Calculated properties

Calculations on the (100) surface of LaRhNP (P4/nmm) (3.9 Å film) with HSE06 yield an ionization potential (IP) of 3.02 eV. Calculations on a 2D form of monoclinic ordered InTe₀.₁₂₅S₀.₂₅Se₀.₆₂₅ (No. 6) (1L) with rVV10 (remark: doubtful) yield an ionization potential (IP) of 5.91 eV.